Simulation summary

[r2SCAN+rVV10] Sr2TaN3 [C2/c]: density = 6.28 g/cm^3, formation energy ΔE_cp relative to the most competing phases = -140 meV/atom, cohesive energy = 5.82 eV/atom
[r2SCAN+rVV10] LiMg₃IrPtGa₂ [P3m1]: net spin moment = 0.0 Bohr magnetons per atom
[DFT (r2SCAN)] W6AlGe [Pmma]: B_0 = 259 GPa
[DFT (r2SCAN)] Co₁₆Al₁₅B [Fm3̄m]: net spin moment = 0.0 Bohr magnetons per atom